Calculations on Ba2La2Ge4O13 (space group C2/c) with r2SCAN meta-GGA yield a shear modulus of 35.7 GPa, a Young's modulus of 92.0 GPa, a Poisson ratio of 0.29, a density of 5.44 g/cm³, a hydrostatic bulk modulus of 71.4 GPa and a universal anisotropy index of 0.39. With r²SCAN+rVV10, we obtain for triclinic C8H32N4O16P4 (space group P-1) a mean Bader basin volume (C) of 7.9 Å³, a mean Bader basin volume (H) of 4.0 Å³, a mean Bader basin volume (P) of 2.9 Å³, a mean Bader basin volume (O) of 17.8 Å³ and a mean Bader basin volume (N) of 10.8 Å³.